wurtzite AlN [P63mc], Li on Al's site next to S on N's site, charge +1, spin 1, about Cs symmetry, nucleus: N with 3 Al at 1.89 to 1.93 Å and 1 Li at 2.10 Å, with the most spin, mean of 2 alike by DD-PBE0 on HSE06 geometries => ¹⁴N Fermi contact hyperfine constant 10.9 MHz, ¹⁴N anisotropic hyperfine constant b (A∥ = a + 2b) 17.7 MHz, ¹⁴N quadrupole coupling constant e²qQ/h 5.44 MHz, atomic spin population (Voronoi partitioning) 0.753 electrons